| Crystal | Space group | System | Functional | Result | experiment |
|---|---|---|---|---|---|
| GaAl4P2As3 | I-4m2 | neutral Ga-on-Al antisite (next to 2 As and 2 P), 50-atom cell | M06-SX | calculated largest spacing between adjacent energy levels near the Fermi level 2.342 eV; calculated ε(lowest unoccupied) − ε(highest occupied) 2.342 eV | - |
| pyrochlore Ca2Nb2O7 | - | K-on-Ca substitution (K_Ca), sublattice concentration 1/8 | HSE06 | calculated largest spacing between adjacent energy levels near the Fermi level 1.948 eV; calculated ε(lowest unoccupied) − ε(highest occupied) 0.442 eV; cell spin magnetic moment 1 μB; largest local magnetic moment (spin contribution) 0.470 μB | undoped Ca2Nb2O7 (phase not stated): band gap 4.3 eV (powder) |
| Rb2MgCl2I2 | I4/mmm | - | HSE06 | calculated largest spacing between adjacent energy levels near the Fermi level 4.625 eV; calculated ε(lowest unoccupied) − ε(highest occupied) 4.625 eV | - |
| YSc3In4N8 | R3m | - | HSE06 | calculated largest spacing between adjacent energy levels near the Fermi level 1.538 eV; calculated ε(lowest unoccupied) − ε(highest occupied) 1.538 eV | - |
| La4LuScO9 | Cm | - | PBEsol | calculated largest spacing between adjacent energy levels near the Fermi level 3.624 eV; calculated ε(lowest unoccupied) − ε(highest occupied) 3.624 eV | - |
| Mg2Cd2S3Se | Cmmm | neutral Cd vacancy, 32-atom cell | HSE06 | calculated largest spacing between adjacent energy levels near the Fermi level 1.534 eV; calculated ε(lowest unoccupied) − ε(highest occupied) 0.000 eV | - |
| HfSnPtS6 | P3m1 | Pb-on-Sn substitution (Pb_Sn), sublattice concentration 1/4 | HSE06+D3 | calculated largest spacing between adjacent energy levels near the Fermi level 0.834 eV; calculated ε(lowest unoccupied) − ε(highest occupied) 0.834 eV | - |
| Cs2PdSeTe | Imm2 | - | HSE06 | calculated largest spacing between adjacent energy levels near the Fermi level 1.657 eV; calculated ε(lowest unoccupied) − ε(highest occupied) 1.657 eV | - |